crystal	space group	case	functional	remark	result	measured
Cu2ZnGeTe4	I-42m	-	PBEsol	-	theoretical band gap 0.00 eV	-
ordered Hf0.25Ti0.75O2	Cm, #8	-1.2% isotropic strain within the (001) plane	PBEsol	doubtful	mean electron effective mass 2.27 m_e	-
ordered Sn0.5Ge0.5O2	Cmmm, #65	-	PBEsol	-	bulk modulus 217 GPa	-
half-Heusler HfPtGe	F-43m	-	PBEsol	-	formation energy -1.00 eV/atom	-
YC2	I4/mmm, #139	-	MS2	-	density of states within about 0.2 eV of the Fermi level 0.400 states/eV per atom; mean Fermi velocity 6.032 10⁵ m/s	-
Mn2ZnAl	P4/mmm, #123	-1.6% [001] uniaxial strain	PBEsol	-	net magnetic moment 1.24 μB/atom	-
Sr2TiSnO6	P4/mmm, #123	P4/mmm configuration, 33% heteroatomic pairs	PBE	doubtful: it includes the strain energy of another functional's geometry	energy relative to the Fm-3m order 10.88 meV/atom	-
RuNiCl6	-	two-dimensional (2D) nanosheet, biaxially strained in plane by +1%	RPBE	-	electron affinity 5.80 eV	-
ordered Si0.5Ge0.5	R3m, #160	-	PBE+rVV10L	-	theoretical band gap 0.42 eV	Si0.5Ge0.5 (alloy, amorphous): optical gap = 1.45 eV (film, hydrogenated a-Si,Ge:H, about 50 at.% Ge, glow discharge, Tauc plot)
Pb2ZrTiO6	Amm2	-1% uniaxial strain along [010]	LDA	-	hole mass (harmonic mean over directions) 0.557 m_e	-
BiSbSe2Te	-	two-dimensional (2D) nanosheet, biaxially strained in plane by +2%	HSE06@PBE	-	theoretical band gap 1.20 eV	-
TaMoGeSi3	Amm2	-	PET-OMat-S (machine-learned potential)	-	volume 14.6 Å³/atom	-